gas-phase reaction Ga(Me-amd)3 + H2O → Ga(OH)(Me-amd)2 + HMe-amd, Me-amd: N,N'-dimethylacetamidinato; transition-state theory on PBE0-D3(BJ) (remark: not checked against measurements; the saddle lies below the separated products; the reactants first form a complex; the barrier from the reactants' complex may be much higher); log10 k_eff (s⁻¹) per molecule at 100 Pa co-reactant pressure and 200 °C: 6.4; log10 k_eff (s⁻¹) per molecule at 100 Pa co-reactant pressure and 300 °C: 5.4; log10 k_eff (s⁻¹) per molecule at 100 Pa co-reactant pressure and 400 °C: 4.8
the gas-phase reaction SrCp2 + NH3 → SrCp(NH2) + CpH; transition-state theory on ωB97M(2)//ωB97M-V (remark: not checked against measurements; the saddle lies below the separated products; the barrier from the reactants' complex may be much higher); log10 k_eff (s⁻¹) per molecule at 100 Pa co-reactant pressure and 200 °C: -8.3
gas-phase reaction SnCp2 + H2O → SnCp(OH) + CpH; transition-state theory on PBE0-D3(BJ) (remark: not checked against measurements; the barrier from the reactants' complex may be much higher); log10 k_eff (s⁻¹) per molecule at 100 Pa co-reactant pressure and 200 °C: -2.7; log10 k_eff (s⁻¹) per molecule at 100 Pa co-reactant pressure and 300 °C: -1.9; log10 k_eff (s⁻¹) per molecule at 100 Pa co-reactant pressure and 400 °C: -1.3
gas-phase reaction Ir(iPr-amd)(CO)2 + NH3 → Ir(NH2)(CO)2 + HiPr-amd, iPr-amd: N,N'-diisopropylacetamidinato; transition-state theory on r²SCAN-D4//PBE0-D3(BJ) (remark: not checked against measurements; the saddle lies below the separated products; the barrier from the reactants' complex may be much higher); log10 k_eff (s⁻¹) per molecule at 100 Pa co-reactant pressure and 300 °C: -2.1; log10 k_eff (s⁻¹) per molecule at 100 Pa co-reactant pressure and 400 °C: -0.4